formula	case	theory	remark	result
monoclinic HfO2(010) between W(110) electrodes	O atom (bonded to 3 Hf at 2.04 to 2.33 Å and 1 W at 2.06 Å; 2.1 Å into the monoclinic HfO2(010) from the electrode's outer plane) in a stack	PBEsol ΔSCF on r2SCAN geometries	atoms' shifts narrowly missed their lab check; one small model of the interface; the oxide's binding energies are probably too high	O 1s core-level binding energy referenced to E_F and calibrated against one experimental peak 530.98 eV
bare Mo(110)	reaction PhPO3H2 → C6H6O3P* + H* (by C-H scission; PhPO3H2 = phenylphosphonic acid), 1.12 nm² cell	r2SCAN+rVV10	-	partial charge of the reacting C atom at the transition state from Bader analysis -0.42 e; partial charge of the reacting H atom at the transition state from Bader analysis -0.17 e